* Ge₂Mo₂N₅ [R3m]: DFT-r2SCAN formation energy -0.3 eV/atom
* Rb₂SnTe₄ [P2₁/c]: a fit to the RPA's screening (on r2SCAN's bands) inverse range of the screening 1.07 Å⁻¹
* Cu₃Al [I4/mmm]: DFT-PBEsol density 7.56 g/cm³, energy above competing phases 1 meV/atom, states at Fermi level 0.32 per eV per atom
* KBaInMoO₆ [F4̄3m]: DFT-r2SCAN density 5.90 g/cm³, energy above competing phases 45 meV/atom, cohesive energy 5.13 eV/atom
* AuBe2 [P63/mmc], (20-21) surface: DFT-r2SCAN surface energy 1.5 J/m2
* indium monosulfide [R3̄m]: DFT-HSE06 computed least direct gap 1.38 eV [expt.: InS (β, orthorhombic): smallest direct gap = 2.58 eV]
* CaTa3ON5 [P1]: DFT-HSE06 (remark: without LO-TO splitting) highest zone-center phonon 935 cm-1
* PaTa₂B₃O₁₂ [C2/c]: DFT-r2SCAN formation energy -3.0 eV/atom